First-principles data

r²SCAN+rVV10 gives B1 H9 N3 P1 (space group P21/c, No. 14) a bulk modulus divided by modulus of rigidity of 1.86, a longitudinal wave velocity of 3.95 km s⁻¹, a transverse wave speed c_T of 2.21 km s⁻¹, an average sound velocity of 2.46 km s⁻¹, a Debye temperature of 355 K and a glass limit of κ_lat of 1.1 W/(m K).
r²SCAN+rVV10 gives Ca2 Cl7 Cs1 Rb2 (space group I4/mmm, No. 139) a V_zz(Cs) of 1.18 ×10²¹ V/m², a η of the EFG at Cs of 0.00, an unsigned quadrupole coupling constant (QCC) of Cs of 0.098 MHz, a highest Cs NQR frequency of 0.021 MHz, a V_zz(Rb) of -2.52 ×10²¹ V/m² and a η of the EFG at Rb of 0.00.